r2SCAN shifted to the HSE06 gap predicts that Na$_{3}$Y$_{2}$PuS$_{6}$ in C2/m has a n(589 nm) nearly ⊥ ab of 2.09, a refractive index n at 4° from [100] (λ = 589 nm) of 2.26 and a refractive index n$_{b}$ at 589 nm of 2.26.
r2SCAN+rVV10 shifted to the HSE06 gap predicts that C15H11Cl2NO4 in P-1 has a refractive index n at 29° from [100] (λ = 589 nm) of 1.68, a refractive index at 589 nm at 31° to the c axis of 1.83 and a refractive index for 589 nm light polarised at an angle of 11° to the b-axis of 1.98.
r2SCAN+rVV10 shifted to the HSE06 gap predicts that Na2TbTmSe4 in P2/m has a refractive index n for 589 nm light polarised normal to (001) of 2.40, a refractive index n$_{b}$ at 589 nm of 2.58 and a real part of the refractive index for E ∥ a at 589 nm of 2.58.
r2SCAN+rVV10 shifted to the HSE06 gap predicts that Rb$_{3}$NbPoSe$_{3}$ in R3m has a refractive index at 589 nm (E ⊥ c) of 2.52 and an index of refraction along c at a wavelength of 589 nm of 2.62.